FeNi<sub>3</sub>Zn<sub>2</sub> (P4/mmm, #123) by DFT (r2SCAN) -> elastic anisotropy (universal index) 2.8
Ca<sub>2</sub>Pd<sub>4</sub>CuSb<sub>3</sub> (P-4m2, #115) by DFT (r2SCAN) -> elastic anisotropy (universal index) 0.96